Simulation summary

Within GGA-PBEsol, tetragonal Cd₅FeY (space group P4/mmm, #123) (under biaxial strain of +1.6% in the (110) plane, other dimensions fixed) (remark: not the ground state) is found to have an average nearest-neighbor distance ⟨dNN⟩ of 2.857 angstrom, a shortest bond length from Cd to its first coordination sphere of 2.737 angstrom and a longest Cd bond length in the first coordination shell of 3.325 angstrom. Within GGA-PBEsol, tetragonal ZnPd₆Cr (space group P4/mmm, #123) (↑↑↓) is found to have an average nearest-neighbor distance ⟨dNN⟩ of 2.695 angstrom.